compound & space group & case & method & remark & result \\
\hline
SiO₂(101) (α-cristobalite, 4.9 single silanols/nm²) & - & band of the Si-O stretch of OH bonded to Si (mixed with the bend of OH bonded to Si; motion of the slab's own bonds; 10 modes per cell) at the reacting site before the step O-H* + HfCp2Cl2 → O-Hf(C5H5)2Cl* + HCl, 1.6 nm² surface cell & GGA-PBEsol & - & mean length of the stretching bonds 1.642 Å \\
surface reaction HCOOH* → HCO* + OH* on Ir(211) precovered with 1.6 (Cp)/nm² & - & supercell area of 1.82 nm² & optB88-vdW//rev-vdW-DF2 & the same calculation in rev-vdW-DF2 missed its lab check on clean surfaces' barriers; the clean surface's cell may differ in width & energy of the transition state less that on the clean surface, both relative to the gas -0.02 eV \\
rutile GeO2 & P42/mnm & interstitial Ar & DD-RSH-CAM & - & distance from the Ar atom to its nearest neighbour, O (charge 0) 2.24 Å \\
amorphous Ga-Zn oxide (Ga:Zn = 1:1) & - & Ga atom (bonded to 4 O; 3.28 Å from the defect) at an O vacancy holding one H (charge +1; as H on metal; the missing O was bonded to 2 Ga and 1 Zn; nearest metals Ga at 1.5 Å, Ga at 2.1 Å, Zn at 2.3 Å, Ga at 3.3 Å and Ga at 3.4 Å) & r²SCAN & such values missed their lab check; a learned potential made the glass & quadrupole coupling C_Q of ⁷¹Ga 18.9 MHz; field-gradient asymmetry η 0.64 \\
non-crystalline Ga-Zn oxide of metal composition Ga:Zn = 5:1 & - & Ga atom (bonded to 4 O; 1.86 Å from the defect) at an O vacancy (charge +2; the missing O was bonded to 3 Ga; nearest metals Ga at 1.9 Å, Ga at 2.8 Å, Ga at 2.9 Å, Ga at 3.1 Å and Ga at 3.6 Å) & r²SCAN & not checked against measurements; a learned potential made the glass; includes a lasting rearrangement of the glass; without the cell's charged background, about 0.2 eV higher per unit of positive charge; with the core hole its sign may differ & initial-state Ga 1s binding-energy shift (relative to its element's mean in the defect-free film) 0.80 eV; initial-state Ga 1s binding-energy shift (relative to the same atom without the defect) 0.98 eV \\
a free-standing (111) film of 6 cation layers cut from polar orthorhombic (Pca21) Hf0.5Zr0.5O2 & - & polar axis c, Hf and Zr in alternate planes, 1×2 cell, with 2 × (OH⁻ added on the positive face and H⁺ added on the negative face), doped with 1 Si for Hf per 91 Å² cell, dopants in the outermost cation layer at the polarization's negative face & r2SCAN+rVV10 & not checked against measurements & mean change on doping in the bond vectors of cation layer 1 (counted from the polarization's positive face) 0.00 Å; mean change on doping in the bond vectors of cation layer 2 (counted from the polarization's positive face) 0.00 Å; mean change on doping in the bond vectors of cation layer 3 (counted from the polarization's positive face) 0.01 Å; mean change on doping in the bond vectors of cation layer 4 (counted from the polarization's positive face) 0.02 Å; mean change on doping in the bond vectors of cation layer 5 (counted from the polarization's positive face) 0.10 Å; mean change on doping in the bond vectors of cation layer 6 (counted from the polarization's positive face) 0.29 Å \\
fluorinated monoclinic HfO₂(-111) surface at a F coverage of 18.3 nm⁻² & - & reaction Hf(C2H5)* + 3 F* → Hf vacancy + HfF3(C2H5)(g) at a top Hf atom (originally bonded to 6 F; already out on the surface, 6.3 Å from its lattice site), surface: rebuilt, cell area: 1.31 nm² & r2SCAN+rVV10 & not checked against measurements; the surface has many rebuilt forms, and lower ones may exist; the surface is metastable, as it has a lower form & desorption energy of the etch product 2.53 eV \\
interstitial O near the a-Al₂O₃/a-InGaZnO₄ interface & - & 5.0 Å from interface 2 in a-Al₂O₃, bonded to 1 O for q = +2 and to 3 Al for q = -2 & TASK & one site in one model; a metastable level in HSE06; the glass itself may hold the carrier; not converged with the cell's size; its depth differs with its charge; the same calculation in HSE06 missed its lab check & transition level above valence band of amorphous InGaZnO4 (+2/+1) 0.22 eV \\
Hf₀.₅Zr₀.₅O₂, tetragonal, S.G. P42/nmc, N on 3.12% of anion sites, compensating O vacancies on 1.56% of O sites & - & epitaxially strained to the (001) plane of the polar phase at 0% biaxial strain, in its own lowest-energy orientation, single Hf₁₆Zr₁₆O₆₁N₂ SQS & HSE06 on r2SCAN+rVV10 geometries & not checked against measurements & highest filled level relative to the polar Pca21 film's (aligned at the anions) 0.12 eV; lowest empty level relative to the polar Pca21 film's (aligned at the anions) 0.66 eV \\
[Zr(C₂O₄)(OH)(H₂O)₄]+ in aqueous media & - & pentagonal bipyramidal, singlet, ligand bound by 2 carboxyl O; ligand, in any protonation state: oxalate & ωB97M-V/SMD//B3LYP-D4 with no outer waters & - & intrinsic atomic orbital charge on Zr 1.78 e; intrinsic atomic orbital charge on the oxalate ligand -1.31 e; mean intrinsic atomic orbital charge per water ligand 0.21 e; intrinsic atomic orbital charge on the hydroxide ligand -0.31 e; intrinsic atomic orbital charge on the most positive H 0.449 e \\
reactant complex of the gas-phase abstraction Rh(EtCp)(chd) + OH → Rh(cyclo[C(CH2CH2)CHCHCHCH])(chd) + H2O & - & doublet; chd: 1,3-cyclohexadiene & r2SCAN-D4//ωB97X-D3(BJ) & not checked against measurements & enthalpy at 298 K relative to the separated reactants -95.4 kJ/mol \\
pristine Mo(110) slab & - & band of the rock of CH3 bonded to C (mixed with the symmetric N-C stretch of CH bonded to two C and N; the 5th highest in wavenumber of 8 such; one mode per cell) at the reacting site after the step SiH3(NiPr2) → SiH3* + NiPr2*, 1.1 nm² surface cell & r2SCAN+rVV10 & not checked against measurements; the product may have lower forms & infrared intensity (per cell, field normal to the surface) 1.7 km/mol \\